Q: What does r2SCAN+rVV10 give for the reaction Hf(NMe2)4 → C8H23HfN4* + H* (by C-H scission; Hf(NMe2)4 = tetrakis(dimethylamido)hafnium) at a full inhibitor layer of butanethiol (bound by BuSH → C4H9* + S* + ½ H2; 2.7 per nm²), less one molecule per cell, on bare W(110) surface (surface cell area 1.48 nm²) (remark: an unconfirmed saddle)?
A: The QTAIM charge of the reacting W atom at the transition state is 0.26 e, the QTAIM charge of the reacting C atom at the transition state is 0.26 e and the QTAIM charge of the reacting H atom at the transition state is -0.22 e.